DFT results

We ran SevenNet-l3i5 (machine-learned potential) on Mg4IrRh3 in No. 166 and found that its elastic stiffness c44 is 35.45 GPa, its VRH Poisson's ratio is 0.367, its isotropic aggregate V_P is 4.766 km s⁻¹, its speed of sound (shear waves, polycrystal) is 2.182 km s⁻¹ and its Debye temperature from elastic constants is 295.1 K.

We ran GGA-PBEsol on In3Al2P3Sb2 in No. 8 and found that its Hill-averaged shear modulus G_H is 30.52 GPa, its isotropic Young's modulus in the Voigt–Reuss–Hill (VRH) scheme is 78.41 GPa, its VRH Poisson's ratio is 0.284, its Vickers hardness H_V from an empirical formula is 4.609 GPa and its isotropic aggregate V_P is 4.684 km s⁻¹.

We ran r2SCAN meta-GGA on a neutral Sc vacancy (13-fold site) in Sc4Ir2Pt in No. 166 (28-site supercell) and found that its mean outward NN displacement Δr around the defect is -0.047 Å and its maximum host-atom displacement is 0.206 Å.

When As at the P position in Nb5B2P in No. 69 (1-in-4 replacement) is calculated with r2SCAN meta-GGA, the energy of substitution is 0.82 eV.

We ran r2SCAN meta-GGA on S at the Se position (6-fold site) in a sheet of Bi2Se2Te (1-in-14 replacement) (remark: doubtful) and found that its conduction band minimum below the vacuum level is 4.49 eV.

When ScInSnF6 in No. 143 is calculated with r2SCAN+rVV10 (remark: doubtful), the heat of formation is -3.06 eV per atom.

We ran r2SCAN meta-GGA on Hf at the Ti position (site 2 of 3) in Ti4Pt3 in No. 148 (1-in-16 replacement) and found that its energy of substitution is 0.21 eV.

When Cd at the In position (next to 4 As) in In3Ga2As2Sb3 in No. 22 (1-in-9 replacement) is calculated with GGA-PBEsol, the computed energy gap between occupied and unoccupied states is 0.000 eV.